Simulation summary

When the breaking of the Si-N bond by HF2⁻(aq) in SiN_x modeled as the cluster Si(OH)3-N(SiH3)2 (associative pathway, 3 additional explicit waters, etchant concentration 1 mol/L) is calculated with ωB97M-V/SMD//B3LYP-D4 (remark: this method missed its lab check; the change with temperature is unreliable; ωB97M-V's Si-N barriers are far below those from measured etch rates), the activation free energy at 80 °C (largest rise from the reactants or any earlier minimum) is 79.1 kJ/mol and the log10 of the pseudo-first-order Eyring rate constant per bond in s⁻¹ at 80 °C and 1 mol/L etchant is 1.2.
We ran ωB97M-V/SMD//B3LYP-D4 on the Si-N cleavage reaction in the SiN_x wet etch by aqueous H3PO4 (model cluster Si(OH)2F-NHSiH3) (associative pathway, 3 additional explicit waters, etchant concentration 1 mol/L) (remark: this method missed its lab check; the change with temperature is unreliable; ωB97M-V's Si-N barriers are far below those from measured etch rates) and found that its activation free energy at 80 °C (largest rise from the reactants or any earlier minimum) is 49.2 kJ/mol, its log10 of the pseudo-first-order Eyring rate constant per bond in s⁻¹ at 80 °C and 1 mol/L etchant is 5.6, its activation free energy at 160 °C (largest rise from the reactants or any earlier minimum) is 68.1 kJ/mol and its log10 of the pseudo-first-order Eyring rate constant per bond in s⁻¹ at 160 °C and 1 mol/L etchant is 4.7.
When the breaking of the Si-N bond by H2PO4⁻(aq) in SiN_x modeled as the cluster Si(NHSiH3)3-NH2 (associative pathway, 3 additional explicit waters, etchant concentration 1 mol/L) is calculated with ωB97M-V/SMD//B3LYP-D4 (remark: this method missed its lab check; the change with temperature is unreliable; ωB97M-V's Si-N barriers are far below those from measured etch rates), the activation free energy at 80 °C (largest rise from the reactants or any earlier minimum) is 48.4 kJ/mol, the log10 of the pseudo-first-order Eyring rate constant per bond in s⁻¹ at 80 °C and 1 mol/L etchant is 5.7, the activation free energy at 160 °C (largest rise from the reactants or any earlier minimum) is 65.3 kJ/mol and the log10 of the pseudo-first-order Eyring rate constant per bond in s⁻¹ at 160 °C and 1 mol/L etchant is 5.1.
We ran ωB97M-V/SMD//B3LYP-D4 on N(CH3)4⁺-assisted Si–Ge cleavage by aqueous OH⁻ in the Si(GeH3)(OH)2-GeH3 model of SiGe (3 extra explicit H2O, [preassociated etchant] = 1 M, associative mechanism) (remark: this method missed its lab check; the change with temperature is unreliable; ωB97M-V's barriers for Ge and SiGe are far above those from measured etch rates) and found that its activation free energy at 80 °C (largest rise from the reactants or any earlier minimum) is 52.4 kJ/mol and its log10 of the Eyring rate constant per bond (s⁻¹) at 80 °C and 1 M preassociated etchant is 5.1.
We ran ωB97M-V/SMD//B3LYP-D4 on aqueous-phase Si–C scission by F⁻ in the SiF3-CH(SiH3)2 cluster model of SiC or SiCO (associative pathway, 3 additional explicit waters, etchant concentration 1 mol/L) (remark: this method missed its lab check; the change with temperature is unreliable) and found that its maximum Gibbs energy rise from the reactants or any on- or off-path minimum to a later transition state at 80 °C is 119.5 kJ/mol and its log10 of the pseudo-first-order Eyring rate constant per bond in s⁻¹ at 80 °C and 1 mol/L etchant is -4.8.
When the reaction in which H2O2 oxidises the Ge–Ge bond of the germanium model fragment GeH2(GeH3)-GeH3 in an aqueous medium (3 additional explicit water molecules, 1 M etchant, single-step oxidation) is calculated with ωB97M-V/SMD//B3LYP-D4 (remark: this method missed its lab check; the change with temperature is unreliable; B3LYP-D4 and ωB97M-V disagree, so the saddle may be misplaced; probably too high, as this functional overestimates saddles with a long O-O bond; ωB97M-V's barriers for Ge and SiGe are far above those from measured etch rates), the activation free energy at 80 °C (largest rise from the reactants or any earlier minimum) is 189.1 kJ/mol and the log10 of the pseudo-first-order Eyring rate constant per bond in s⁻¹ at 80 °C and 1 mol/L etchant is -15.1.
When aqueous Si–O bond cleavage in the low-k SiCOH model cluster Si(OSiH3)2(CH3)–OSiH3 by H2O with the assistance of ethylenediamine (associative pathway, 3 additional explicit waters, etchant concentration 1 mol/L) is calculated with ωB97M-V/SMD//B3LYP-D4 (remark: this method missed its lab check; the change with temperature is unreliable), the activation free energy at 80 °C (largest rise from the reactants or any earlier minimum) is 75.0 kJ/mol and the log10 of the pseudo-first-order Eyring rate constant per bond in s⁻¹ at 80 °C and 1 mol/L etchant is 1.8.
We ran ωB97M-V/SMD//B3LYP-D4 on the aqueous cleavage of the Si-N bond of Si(OH)2F-NHSiH3 (a cluster model of silicon nitride) by water (3 further explicit waters, in pure water, associative path) (remark: this method missed its lab check; the change with temperature is unreliable; ωB97M-V's Si-N barriers are far below those from measured etch rates) and found that its activation free energy at 80 °C (largest rise from the reactants or any earlier minimum) is 70.4 kJ/mol, its log₁₀(k_TST/s⁻¹) per bond (pure H₂O, 80 °C) is 2.5, its activation free energy at 160 °C (largest rise from the reactants or any earlier minimum) is 86.4 kJ/mol and its log₁₀(k_TST/s⁻¹) per bond (pure H₂O, 160 °C) is 2.5.
We ran ωB97M-V/SMD//B3LYP-D4 on Si–Cl bond cleavage by HF2⁻ in aqueous solution in the Si(OSiH3)2(OH)-Cl cluster model of SiO2 with residual Cl (3 more waters included explicitly, 1 mol dm⁻³ etchant, proceeds directly with no adduct) (remark: this method missed its lab check; the change with temperature is unreliable) and found that its activation free energy at 80 °C (largest rise from the reactants or any earlier minimum) is 46.4 kJ/mol and its log10 of the pseudo-first-order Eyring rate constant per bond in s⁻¹ at 80 °C and 1 mol/L etchant is 6.0.
We ran ωB97M-V/SMD//B3LYP-D4 on neutral hydrolysis of the P–O bond in PO(OH)2-OSi(OH)3 (a cluster model of phosphosilicate glass) in aqueous solution (pure water, 3 explicit water molecules added, via the associative pathway) (remark: this method missed its lab check; the change with temperature is unreliable) and found that its activation free energy at 80 °C (largest rise from the reactants or any earlier minimum) is 139.2 kJ/mol, its log₁₀(k_TST/s⁻¹) per bond (pure H₂O, 80 °C) is -7.7, its activation free energy at 160 °C (largest rise from the reactants or any earlier minimum) is 141.7 kJ/mol and its log₁₀(k_TST/s⁻¹) per bond (pure H₂O, 160 °C) is -4.1.
We ran ωB97M-V/SMD//B3LYP-D4 on the aqueous reaction of H3PO4 with Sn(OH)3-NHSn(OH)3 (a model cluster for the oxidised surface of tin nitride) that breaks the Sn–N bond (3 additional explicit water molecules, 1 M etchant, pathway in which the metal first binds the incoming group) (remark: this method missed its lab check; the change with temperature is unreliable; rough, as its top isn't a saddle; the metal has fewer neighbors than in many solids, so may react far more easily than its film; the metal may hold too few waters; ωB97M-V's barriers on metals are below measured ones; forms with a further bridge, which can be much lower, were left out) and found that its activation free energy at 80 °C (largest rise from the reactants or any earlier minimum) is 61.0 kJ/mol, its log10 of the pseudo-first-order Eyring rate constant per bond in s⁻¹ at 80 °C and 1 mol/L etchant is 3.9, its activation free energy at 160 °C (largest rise from the reactants or any earlier minimum) is 60.6 kJ/mol and its log10 of the pseudo-first-order Eyring rate constant per bond in s⁻¹ at 160 °C and 1 mol/L etchant is 5.6.
We ran ωB97M-V/SMD//B3LYP-D4 on the aqueous oxidation of the Ge-H bond of GeF3-H by H2O2 (3 further explicit waters, etchant at 1 mol/L, multistep oxidation) (remark: this method missed its lab check; the change with temperature is unreliable; probably too high, as this functional overestimates saddles with a long O-O bond; ωB97M-V's barriers for Ge and SiGe are far above those from measured etch rates) and found that its activation free energy at 80 °C (largest rise from the reactants or any earlier minimum) is 120.5 kJ/mol and its log10 of the pseudo-first-order Eyring rate constant per bond in s⁻¹ at 80 °C and 1 mol/L etchant is -5.0.
We ran ωB97M-V/SMD//B3LYP-D4 on aqueous acidic Si–N hydrolysis in a silicon nitride cluster model (ring SiF2NH(SiH2NH)2, site SiF2-NH, acid H3O⁺) (associative pathway, 3 additional explicit waters, etchant concentration 1 mol/L) (remark: this method missed its lab check; the change with temperature is unreliable; ωB97M-V's Si-N barriers are far below those from measured etch rates) and found that its activation free energy at 80 °C (largest rise from the reactants or any earlier minimum) is 71.0 kJ/mol, its log10 of the pseudo-first-order Eyring rate constant per bond in s⁻¹ at 80 °C and 1 mol/L etchant is 2.4, its activation free energy at 160 °C (largest rise from the reactants or any earlier minimum) is 89.2 kJ/mol and its log10 of the pseudo-first-order Eyring rate constant per bond in s⁻¹ at 160 °C and 1 mol/L etchant is 2.2.
When the aqueous cleavage of the Sn-O bond of Sn(OH)3-OIn(OH)2(H2O) (a cluster model of an oxide of In, Ga, Zn or Sn, such as IGZO or ITO) by OH⁻ (hydrolysis reaction, 3 additional explicit waters, etchant concentration 1 mol/L) is calculated with ωB97M-V/SMD//B3LYP-D4 (remark: this method missed its lab check; the change with temperature is unreliable; the metal has fewer neighbors than in many solids, so may react far more easily than its film; the metal may hold too few waters; ωB97M-V's barriers on metals are below measured ones; forms with a further bridge, which can be much lower, were left out), the activation free energy at 80 °C (largest rise from the reactants or any earlier minimum) is 40.1 kJ/mol and the log10 of the pseudo-first-order Eyring rate constant per bond in s⁻¹ at 80 °C and 1 mol/L etchant is 6.9.
When the breaking of the Si-O bond of Si(OH)2-O by HF under aqueous conditions in strained SiO2 modeled as the cyclic cluster Si(OH)2O(SiH2O) (associative pathway, 3 additional explicit waters, etchant concentration 1 mol/L) is calculated with ωB97M-V/SMD//B3LYP-D4 (remark: this method missed its lab check; the change with temperature is unreliable), the activation free energy at 80 °C (largest rise from the reactants or any earlier minimum) is 39.8 kJ/mol and the log10 of the pseudo-first-order Eyring rate constant per bond in s⁻¹ at 80 °C and 1 mol/L etchant is 7.0.
When the oxidation of the Si-Si bond in the silicon cluster model Si(SiH3)3-SiH3 by H2O2 in aqueous solution (stepwise oxidation mechanism, 3 additional explicit waters, etchant concentration 1 mol/L) is calculated with ωB97M-V/SMD//B3LYP-D4 (remark: this method missed its lab check; the change with temperature is unreliable), the activation free energy at 80 °C (largest rise from the reactants or any earlier minimum) is 140.0 kJ/mol and the log10 of the pseudo-first-order Eyring rate constant per bond in s⁻¹ at 80 °C and 1 mol/L etchant is -7.8.
We ran ωB97M-V/SMD//B3LYP-D4 on Si–Sn bond cleavage in SiH2(OH)-SnH3 (a cluster model of SiGeSn) by OH⁻ in aqueous solution (associative pathway, 3 additional explicit waters, etchant concentration 1 mol/L) (remark: this method missed its lab check; the change with temperature is unreliable) and found that its activation free energy at 80 °C (largest rise from the reactants or any earlier minimum) is 55.0 kJ/mol and its log10 of the pseudo-first-order Eyring rate constant per bond in s⁻¹ at 80 °C and 1 mol/L etchant is 4.7.
We ran ωB97M-V/SMD//B3LYP-D4 on the aqueous-phase reaction in which peroxyacetic acid oxidizes the Ge-Ge bond of the germanium model cluster GeH2(GeH3)-GeH3 (3 additional explicit water molecules, 1 M etchant, single-step oxidation) (remark: this method missed its lab check; the change with temperature is unreliable; B3LYP-D4 and ωB97M-V disagree, so the saddle may be misplaced; probably too high, as this functional overestimates saddles with a long O-O bond; ωB97M-V's barriers for Ge and SiGe are far above those from measured etch rates) and found that its activation free energy at 80 °C (largest rise from the reactants or any earlier minimum) is 166.5 kJ/mol and its log10 of the pseudo-first-order Eyring rate constant per bond in s⁻¹ at 80 °C and 1 mol/L etchant is -11.8.
We ran ωB97M-V/SMD//B3LYP-D4 on the aqueous cleavage of the Si-N bond of Si(NH2)3-NHCH3 (a cluster model of SiCN) by OH⁻ (3 further explicit waters, etchant at 1 mol/L, associative path) (remark: this method missed its lab check; the change with temperature is unreliable; ωB97M-V's Si-N barriers are far below those from measured etch rates) and found that its activation free energy at 80 °C (largest rise from the reactants or any earlier minimum) is 86.5 kJ/mol and its log10 of the pseudo-first-order Eyring rate constant per bond in s⁻¹ at 80 °C and 1 mol/L etchant is 0.1.
We ran ωB97M-V/SMD//B3LYP-D4 on the aqueous oxidation of the Si-H bond of Si(SiH3)(PH2)(OH)-H (a cluster model of silicon with phosphorus) by HO2⁻ (stepwise oxidation mechanism, 3 additional explicit waters, etchant concentration 1 mol/L) (remark: this method missed its lab check; the change with temperature is unreliable; probably too high, as this functional overestimates saddles with a long O-O bond) and found that its activation free energy at 80 °C (largest rise from the reactants or any earlier minimum) is 61.2 kJ/mol and its log10 of the pseudo-first-order Eyring rate constant per bond in s⁻¹ at 80 °C and 1 mol/L etchant is 3.8.
We ran ωB97M-V/SMD//B3LYP-D4 on the aqueous cleavage of the Si-O bond of SiF2-O in the ring SiF2O(SiH2O)2 (a cluster model of strained SiO2) by HF2⁻ (3 further explicit waters, etchant at 1 mol/L, associative path) (remark: this method missed its lab check; the change with temperature is unreliable) and found that its activation free energy at 80 °C (largest rise from the reactants or any earlier minimum) is 27.5 kJ/mol and its log10 of the pseudo-first-order Eyring rate constant per bond in s⁻¹ at 80 °C and 1 mol/L etchant is 8.8.
When the aqueous cleavage of the Si-O bond of Si(OPO(OH)2)(OSiH3)2-OSiH3 (a cluster model of SiO2) by H3PO4 (3 further explicit waters, etchant at 1 mol/L, associative path) is calculated with ωB97M-V/SMD//B3LYP-D4 (remark: this method missed its lab check; the change with temperature is unreliable), the activation free energy at 80 °C (largest rise from the reactants or any earlier minimum) is 50.0 kJ/mol, the log10 of the pseudo-first-order Eyring rate constant per bond in s⁻¹ at 80 °C and 1 mol/L etchant is 5.5, the activation free energy at 160 °C (largest rise from the reactants or any earlier minimum) is 69.4 kJ/mol and the log10 of the pseudo-first-order Eyring rate constant per bond in s⁻¹ at 160 °C and 1 mol/L etchant is 4.6.
We ran ωB97M-V/SMD//B3LYP-D4 on the aqueous-phase reaction of HF, aided by H3O⁺, with the silicon nitride model compound Si(NHSiH3)(NH2)2-NH2 to break the Si–N bond (3 extra explicit H2O, [preassociated etchant] = 1 M, associative mechanism) (remark: this method missed its lab check; the change with temperature is unreliable; ωB97M-V's Si-N barriers are far below those from measured etch rates) and found that its activation free energy at 80 °C (largest rise from the reactants or any earlier minimum) is 30.4 kJ/mol and its log10 of the Eyring rate constant per bond (s⁻¹) at 80 °C and 1 M preassociated etchant is 8.4.
We ran ωB97M-V/SMD//B3LYP-D4 on the aqueous cleavage of the Si-O bond of SiF3-OH by acid hydrolysis with H3O⁺ (3 further explicit waters, etchant at 1 mol/L, associative path) (remark: this method missed its lab check; the change with temperature is unreliable; probably too high, as the hydronium must stay beside the bond) and found that its activation free energy at 80 °C (largest rise from the reactants or any earlier minimum) is 82.9 kJ/mol, its log10 of the pseudo-first-order Eyring rate constant per bond in s⁻¹ at 80 °C and 1 mol/L etchant is 0.6, its activation free energy at 160 °C (largest rise from the reactants or any earlier minimum) is 101.1 kJ/mol and its log10 of the pseudo-first-order Eyring rate constant per bond in s⁻¹ at 160 °C and 1 mol/L etchant is 0.8.
When Ta–N bond scission in TaO(OH)2-NHTaO(OH)2 (oxidized Ta nitride surface cluster) by aqueous H2O2 with retention of the O–O bond (3 additional explicit water molecules, 1 M etchant, pathway in which the metal first binds the incoming group) is calculated with ωB97M-V/SMD//B3LYP-D4 (remark: this method missed its lab check; the change with temperature is unreliable; rough, as its top isn't a saddle; the metal has fewer neighbors than in many solids, so may react far more easily than its film; the metal may hold too few waters; ωB97M-V's barriers on metals are below measured ones; forms with a further bridge, which can be much lower, were left out), the activation free energy at 80 °C (largest rise from the reactants or any earlier minimum) is 31.7 kJ/mol and the log10 of the pseudo-first-order Eyring rate constant per bond in s⁻¹ at 80 °C and 1 mol/L etchant is 8.2.
When the Si-N cleavage reaction in the SiN_x wet etch by aqueous HF (model cluster Si(NH2)3-N(SiH3)2) (associative pathway, 3 additional explicit waters, etchant concentration 1 mol/L) is calculated with ωB97M-V/SMD//B3LYP-D4 (remark: this method missed its lab check; the change with temperature is unreliable; probably overstates the barrier, as another protonated group would leave first; ωB97M-V's Si-N barriers are far below those from measured etch rates), the maximum Gibbs energy rise from the reactants or any on- or off-path minimum to a later transition state at 80 °C is 76.2 kJ/mol and the log10 of the pseudo-first-order Eyring rate constant per bond in s⁻¹ at 80 °C and 1 mol/L etchant is 1.6.
We ran ωB97M-V/SMD//B3LYP-D4 on Si–O bond cleavage in Si(OH)3-OTi(OH)3 (titanium silicate cluster model) by H3PO4 in aqueous solution (associative pathway, 3 additional explicit waters, etchant concentration 1 mol/L) (remark: this method missed its lab check; the change with temperature is unreliable; a lower path may exist; the metal has fewer neighbors than in many solids, so may react far more easily than its film; the metal may hold too few waters; forms with a further bridge, which can be much lower, were left out) and found that its activation free energy at 80 °C (largest rise from the reactants or any earlier minimum) is 87.5 kJ/mol, its log10 of the pseudo-first-order Eyring rate constant per bond in s⁻¹ at 80 °C and 1 mol/L etchant is -0.1, its activation free energy at 160 °C (largest rise from the reactants or any earlier minimum) is 106.8 kJ/mol and its log10 of the pseudo-first-order Eyring rate constant per bond in s⁻¹ at 160 °C and 1 mol/L etchant is 0.1.
When the aqueous cleavage of the Si-F bond of Si(OH)F2-F by acid hydrolysis with H3O⁺ (3 further explicit waters, etchant at 1 mol/L, associative path) is calculated with ωB97M-V/SMD//B3LYP-D4 (remark: this method missed its lab check; the change with temperature is unreliable; probably too high, as the hydronium must stay beside the bond), the activation free energy at 80 °C (largest rise from the reactants or any earlier minimum) is 88.6 kJ/mol, the log10 of the pseudo-first-order Eyring rate constant per bond in s⁻¹ at 80 °C and 1 mol/L etchant is -0.2, the activation free energy at 160 °C (largest rise from the reactants or any earlier minimum) is 105.6 kJ/mol and the log10 of the pseudo-first-order Eyring rate constant per bond in s⁻¹ at 160 °C and 1 mol/L etchant is 0.2.
We ran ωB97M-V/SMD//B3LYP-D4 on the breaking of the Si-N bond by HF2⁻(aq) in SiN_x modeled as the cluster SiF3-NHSiH3 (associative pathway, 3 additional explicit waters, etchant concentration 1 mol/L) (remark: this method missed its lab check; the change with temperature is unreliable; ωB97M-V's Si-N barriers are far below those from measured etch rates) and found that its maximum Gibbs energy rise from the reactants or any on- or off-path minimum to a later transition state at 80 °C is 32.7 kJ/mol and its log10 of the pseudo-first-order Eyring rate constant per bond in s⁻¹ at 80 °C and 1 mol/L etchant is 8.0.
When the aqueous cleavage of the Si-O bond of Si(OH)3-OAs(OH)2 (a cluster model of arsenic-doped oxide) by acid hydrolysis with H3O⁺ (associative pathway, 3 additional explicit waters, etchant concentration 1 mol/L) is calculated with ωB97M-V/SMD//B3LYP-D4 (remark: this method missed its lab check; the change with temperature is unreliable; probably too high, as the hydronium must stay beside the bond), the activation free energy at 80 °C (largest rise from the reactants or any earlier minimum) is 90.1 kJ/mol, the log10 of the pseudo-first-order Eyring rate constant per bond in s⁻¹ at 80 °C and 1 mol/L etchant is -0.5, the activation free energy at 160 °C (largest rise from the reactants or any earlier minimum) is 107.5 kJ/mol and the log10 of the pseudo-first-order Eyring rate constant per bond in s⁻¹ at 160 °C and 1 mol/L etchant is 0.0.
We ran ωB97M-V/SMD//B3LYP-D4 on Si–O bond cleavage in Si(OH)3-OSi(OH)F2 (a cluster model of SiO2) by HF in aqueous solution (associative pathway, 3 additional explicit waters, etchant concentration 1 mol/L) (remark: this method missed its lab check; the change with temperature is unreliable) and found that its activation free energy at 80 °C (largest rise from the reactants or any earlier minimum) is 48.5 kJ/mol and its log10 of the pseudo-first-order Eyring rate constant per bond in s⁻¹ at 80 °C and 1 mol/L etchant is 5.7.
We ran ωB97M-V/SMD//B3LYP-D4 on the aqueous Si–Ge oxidation reaction between H2O2 and the Si(GeH3)F2–GeH3 molecular cluster model of SiGe (stepwise oxidation mechanism, 3 additional explicit waters, etchant concentration 1 mol/L) (remark: this method missed its lab check; the change with temperature is unreliable; ωB97M-V's barriers for Ge and SiGe are far above those from measured etch rates) and found that its activation free energy at 80 °C (largest rise from the reactants or any earlier minimum) is 87.9 kJ/mol and its log10 of the pseudo-first-order Eyring rate constant per bond in s⁻¹ at 80 °C and 1 mol/L etchant is -0.1.